Simulation summary

With GGA-PBEsol, we obtain for RbCdBiI₆ (space group P312) (at 3 GPa) a calculated band gap of 2.47 eV.
Calculations on Ba₃La (space group P6̄m2) (on the lattice of Ba3Sr) with HSE (remark: without LO-TO splitting) yield a top optical phonon of 73 cm⁻¹.
Calculations on La₆LuScO₂ (space group Fm3̄m) (+1% biaxial strain in the (001) plane, other dimensions held) with HSE (remark: without LO-TO splitting) yield a top optical phonon of 284 cm⁻¹.
Calculations on LiLa₂TaS₄O₂ (space group P1) with MACE-MPA-0 (machine-learned potential) yield a volume of 20.5 Å³ per atom.
Calculations on R-Nb2O5 (space group C2/m) (-3% uniaxial strain along [001], other dimensions held) with r²SCAN yield an energy relative to the unstrained cell of 11.22 meV/atom and a uniaxial stress, positive in tension of -9.354 GPa.
With PET-OMAD-S (machine-learned potential), we obtain for Hf₂Ti₂CN (space group Cmmm) a volume of 13.9 Å³ per atom.
With GGA-PBEsol, we obtain for Be₂Cd₂HgS₅ (space group R3m) a mean electron mass of 0.16 electron masses.
Calculations on MgScPtAu (space group F4̄3m) with HSE yield a calculated band gap of 0.00 eV.
Calculations on HZnOF (space group Pnma) (+1.5% shear strain between [100] and [010]) with GGA-PBEsol yield a calculated smallest direct gap of 2.609 eV.
Calculations on HfV₃P₂ (space group I4mm) with RPA@r2SCAN yield an energy of formation of -0.87 eV per atom.
Calculations on SrCaNCl (space group P6₃mc) with PET-MAD-S 1.6 (machine-learned potential) yield a volume of 21.1 Å³ per atom.
With PET-OMAD-S (machine-learned potential), we obtain for Ag₂In₃Al₃ (space group R32) a volume of 20.0 Å³ per atom.